formula  symmetry  case  functional  remark  result
ScInGaAlO6  R3  -  MS0  -  mean electron mass 0.34 electron masses
fcc nickel  -  substitutional vanadium, substitution level 1/27  DFT-LDA  doubtful: it includes the strain energy of another functional's geometry  substitution energy -1.2 eV
Cs2TcBr6  No. 225  (110)-oriented surface, thickness t = 14.8 Å  SCAN+rVV10  -  density of states within about 0.2 eV of the Fermi level 1.585 states/eV per atom
aluminium orthovanadate  No. 216  -  SevenNet-l3i5 (machine-learned potential)  -  bulk modulus 86 GPa